Calculated properties

Within r2SCAN, MoNbPt4 (Pmmm, #47) is found to have a formation energy of -0.58 eV per atom.

Within r2SCAN+rVV10, Ag2Cl8CsTi (P-1, #2) is found to have a largest spin moment within a sphere of 0.18 μB.

Within r2SCAN, YSc2Ag6 (C2/m) is found to have a computed band gap of 0.00 eV.

Within r2SCAN+U+rVV10, Br9GeMn2Rb3 (P-3m1, #164) is found to have an electrons per atom (filled shells, Rb 4p) of 6.0, a band centre from the valence band top (filled shells, Rb 4p) of -10.18 eV, an electrons per atom (filled shells, Mn 3d) of 5.2, a band centre from the valence band top (filled shells, Mn 3d) of -3.68 eV, an electrons per atom (filled shells, Ge 4s) of 1.9 and a band centre from the valence band top (filled shells, Ge 4s) of -6.16 eV.